Within rVV10, tetragonal FeCo is found to have a near-Fermi-level density of states (DOS, window half-width ≈ 0.4 eV) of 0.863 states/eV per atom, a spin polarisation near the Fermi level of -63.83 %, a highest Gamma-point phonon wavenumber of the calculated cell of 304.6 1/cm and a maximum local spin moment of 2.789 Bohr magnetons. When Fe0.5Co0.5 (B2, Pm-3m) is measured, the ordered moment is 3 μB (for Fe, ordered alloy, approximate value, polarised neutron diffraction). LaTe2 (space group Pmmn, no. 59) (fixed LaSe2 cell) was studied in r2SCAN, where its near-Fermi-level density of states (DOS, window half-width ≈ 0.4 eV) equals 0.174 states/eV per atom. Within r2SCAN, PtPdCoNi (space group Imma, no. 74) is found to have a near-Fermi-level density of states (DOS, window half-width ≈ 0.4 eV) of 0.874 states/eV per atom, a spin polarisation near the Fermi level of -68.92 %, a highest Gamma-point phonon wavenumber of the calculated cell of 264.7 1/cm and a maximum local spin moment of 2.258 Bohr magnetons. Within vdW-DF, Hf2ZrSnSe6S2 (space group C2) is found to have a near-Fermi-level density of states (DOS, window half-width ≈ 0.4 eV) of 0.204 states/eV per atom. LuScAl4S8 (space group C2/m, no. 12) (fixed LuScIn4S8 cell) was studied in PBEsol, where its near-Fermi-level density of states (DOS, window half-width ≈ 0.4 eV) equals 0.397 states/eV per atom. Within TASK, VNi2 (space group Cmcm, no. 63) is found to have a near-Fermi-level density of states (DOS, window half-width ≈ 0.4 eV) of 0.746 states/eV per atom, a spin polarisation near the Fermi level of 8.46 % and a maximum local spin moment of 0.705 Bohr magnetons. Within r2SCAN, Na3EuBi2S6 (space group C2/m) is found to have a near-Fermi-level density of states (DOS, window half-width ≈ 0.4 eV) of 0.395 states/eV per atom, a spin polarisation near the Fermi level of 48.02 % and a maximum local spin moment of 6.388 Bohr magnetons. Within r²SCAN+SOC, Sc3Ru2Tl (space group P4/mmm) is found to have a near-Fermi-level density of states (DOS, window half-width ≈ 0.4 eV) of 0.425 states/eV per atom. Within r2SCAN, WCr2O8 (space group P-3m1, no. 164) (fixed WMo2O8 cell) is found to have a near-Fermi-level density of states (DOS, window half-width ≈ 0.4 eV) of 0.334 states/eV per atom. Within PBEsol, Ca2Y4PtAu5 (space group I4/mmm, no. 139) is found to have a near-Fermi-level density of states (DOS, window half-width ≈ 0.4 eV) of 0.586 states/eV per atom, a highest Gamma-point phonon wavenumber of the calculated cell of 196.1 1/cm and a ΔH_mix relative to CaY2Au3 (P4/mmm) and CaY2Pt3 (P4/mmm) of -4.448 meV/atom. Within vdW-DF, SrCo3AlGa (space group P6_3/mmc, no. 194) is found to have a near-Fermi-level density of states (DOS, window half-width ≈ 0.4 eV) of 1.181 states/eV per atom, a spin polarisation near the Fermi level of -54.47 % and a maximum local spin moment of 0.749 Bohr magnetons. TaVSn (space group Imma, no. 74) was studied in optB86b-vdW, where its near-Fermi-level density of states (DOS, window half-width ≈ 0.4 eV) equals 0.848 states/eV per atom. Within r2SCAN, AgTlSe2 (space group C2/m, no. 12) is found to have a near-Fermi-level density of states (DOS, window half-width ≈ 0.4 eV) of 0.498 states/eV per atom. Y2Sc2As3S (space group Cmmm) was studied in HSE06, where its near-Fermi-level density of states (DOS, window half-width ≈ 0.4 eV) equals 0.219 states/eV per atom, its highest Gamma-point phonon wavenumber of the calculated cell equals 309.1 1/cm and its ΔH_mix relative to Sc4As3S (Cmmm) and Y4As3S (Cmmm) equals 56.91 meV/atom. Within r2SCAN, Ta2TiC3 (space group P4/nmm, no. 129) is found to have a near-Fermi-level density of states (DOS, window half-width ≈ 0.4 eV) of 0.277 states/eV per atom. Within AM05, Ta3AlC2 MAX phase (uniaxial ε_[1-100] = +1.5%, ε⊥ = 0) is found to have a near-Fermi-level density of states (DOS, window half-width ≈ 0.4 eV) of 0.211 states/eV per atom. Within r²SCAN+rVV10, Ni2Cu3Al2 (space group C2/m, no. 12) is found to have a near-Fermi-level density of states (DOS, window half-width ≈ 0.4 eV) of 0.390 states/eV per atom. Y6C3Se2S (space group C2/m, no. 12) was studied in vdW-DF3-opt1, where its near-Fermi-level density of states (DOS, window half-width ≈ 0.4 eV) equals 0.146 states/eV per atom. Within PBEsol, IrSiGe (space group Pmn2_1, no. 31) is found to have a near-Fermi-level density of states (DOS, window half-width ≈ 0.4 eV) of 0.375 states/eV per atom, a GH of 76.66 GPa, a VRH-averaged elastic modulus E of 199.3 GPa, a highest Gamma-point phonon wavenumber of the calculated cell of 439.1 1/cm, a ΔH_mix relative to IrGe2 (Pnnm) and IrSi2 (Pnnm) of -10.51 meV/atom and a Hill-averaged Poisson ratio of 0.300. Ni2SnPbO6 (space group R3, no. 146) was studied in PBEsol+SOC, where its near-Fermi-level density of states (DOS, window half-width ≈ 0.4 eV) equals 0.569 states/eV per atom, its maximum local spin moment equals 1.534 Bohr magnetons and its maximum absolute local orbital moment equals 0.149 Bohr magnetons. CaAg2 (space group C2/m, no. 12) was studied in LDA, where its near-Fermi-level density of states (DOS, window half-width ≈ 0.4 eV) equals 0.380 states/eV per atom. HfZr5N6 (space group P-6m2, no. 187) was studied in HISS, where its near-Fermi-level density of states (DOS, window half-width ≈ 0.4 eV) equals 0.191 states/eV per atom. Within r²SCAN+D3(BJ)-ATM, HfNb2Au9 (space group P-3m1, no. 164) (remark: doubtful: a missing or small moment may come from starting with too little spin, or none) is found to have a near-Fermi-level density of states (DOS, window half-width ≈ 0.4 eV) of 1.305 states/eV per atom. Au3Sn6BiSb2 (space group C2/m, no. 12) (uniaxial strain ε = -0.75% along [001]) was studied in MVS, where its near-Fermi-level density of states (DOS, window half-width ≈ 0.4 eV) equals 0.408 states/eV per atom. PtCoCuAl2 (space group Cm, no. 8) was studied in r²SCAN+rVV10, where its near-Fermi-level density of states (DOS, window half-width ≈ 0.4 eV) equals 0.641 states/eV per atom. rock-salt LuSe (space group Fm-3m, no. 225) was studied in LDA, where its near-Fermi-level density of states (DOS, window half-width ≈ 0.4 eV) equals 0.458 states/eV per atom. Within SG4, Sc2AlGa (space group Amm2, no. 38) is found to have a near-Fermi-level density of states (DOS, window half-width ≈ 0.4 eV) of 0.925 states/eV per atom. Within BEEF-vdW, Sr3Cu2AgAs3 (space group R32, no. 155) is found to have a near-Fermi-level density of states (DOS, window half-width ≈ 0.4 eV) of 0.190 states/eV per atom and a highest Gamma-point phonon wavenumber of the calculated cell of 200.1 1/cm. Within BEEF-vdW, ScCo2CSi (space group Fmm2, no. 42) is found to have a near-Fermi-level density of states (DOS, window half-width ≈ 0.4 eV) of 0.573 states/eV per atom. Within r²SCAN+SOC, Pd5Sn7 (space group I4mm, no. 107) (uniaxial strain ε = -3% along [100]) is found to have a near-Fermi-level density of states (DOS, window half-width ≈ 0.4 eV) of 0.348 states/eV per atom. Sr3Al2Se6 (space group I4/mmm, no. 139) was studied in PBEsol, where its near-Fermi-level density of states (DOS, window half-width ≈ 0.4 eV) equals 0.122 states/eV per atom, its c11 equals 64.85 GPa, its c12 equals 64.91 GPa, its c13 equals 23.92 GPa, its c33 equals 87.51 GPa and its c44 equals 10.31 GPa. Within HSE06+D3(BJ), Sb2N4Se3S (space group Cm, no. 8) is found to have a near-Fermi-level density of states (DOS, window half-width ≈ 0.4 eV) of 0.269 states/eV per atom and a ΔH_mix relative to SbN2Se2 (C2/m) and SbN2S2 (C2/m) of 1.669 meV/atom.